Simulation summary

DFT-r2SCAN gives a (11-20)-oriented ordered InP<sub>0.4</sub>As<sub>0.6</sub> surface in R3m (4.3 Å film) (remark: doubtful: it includes the strain energy of another functional's geometry) a surface energy of 0.50 J/m2. DFT-PBE gives the (100) surface of SrIn2Al2 in Imm2 (9.4 Å film) a surface energy of 0.57 J/m2. As measured, Y2O3 (cubic, Ia-3) has a mean surface energy of 1.66 J/m² (surface enthalpy). revPBE gives a (0001)-oriented A-type yttrium oxide surface (11.8 Å film) (remark: doubtful: it includes the strain energy of another functional's geometry) a surface energy of 0.53 J/m2. DFT-PBEsol gives the (11-20) surface of Hf4CN3 in R-3m (6.4 Å film) a surface energy of 3.31 J/m2. PET-MAD-S 1.6 (machine-learned potential) gives a (100)-oriented C<sub>5</sub>Ta<sub>4</sub>Zr surface in C2/m (18.3 Å film) a surface energy of 3.63 J/m2. DFT-PBEsol gives the (11-20) surface of In2AlSb2As in P3m1 (8.9 Å film) a surface energy of 0.49 J/m2. DFT-PBE gives the (001) surface of eta-AuSn4 in Ccce (13.1 Å film) a surface energy of 0.45 J/m2. MACE-MPA-0 (machine-learned potential) predicts that the (010) surface of In2GaAlP4 in Cm (8.0 Å film) has a surface energy of 0.56 J/m2.